Simulation summary

Calculations on B incorporated on the C sublattice adjacent to B incorporated on the C sublattice (BC–BC) in 3C-SiC (3C polytype, charge +1, spin 1/2, about Cs symmetry, nucleus: C with 4 Si at 1.85 to 1.89 Å, 3.01 Å from the atom with the most spin) with r²SCAN on HSE06 geometries (remark: probably depends on the cell's size; in a test radical the isotropic part was over 25% off the all-electron value) yield a ¹³C Fermi contact term a of 6.89 MHz and a b(¹³C) (where A∥ = a + 2b) of 3.54 MHz.
Calculations on a substitutional Sn dopant adjacent to a substitutional B dopant (SnC–BC) in cubic diamond (C) (charge 0, spin 1/2, about C3v symmetry, nucleus: C with 4 C at 1.52 to 1.55 Å, 5.47 Å from the atom with the most spin, mean of 3 alike) with DD-PBE0 on HSE06 geometries yield a ¹³C Fermi contact term a of 4.02 MHz, a b(¹³C) (where A∥ = a + 2b) of 0.84 MHz and a net unpaired spin inside the atomic Voronoi polyhedron of 0.005 electrons.